## aqueous [Hg(C3H4N2)2(H2O)2]²⁺, roughly seesaw, singlet, ligand bound by 2 ring N, protonated at ring N ×2; ligand, in any protonation state: imidazole
ωB97M-V/SMD//B3LYP-D4 with no outer waters results
intrinsic atomic orbital charge on Hg: 1.37 e
mean intrinsic atomic orbital charge per imidazole ligand: 0.30 e
mean intrinsic atomic orbital charge per water ligand: 0.02 e
intrinsic atomic orbital charge on the most positive H: 0.424 e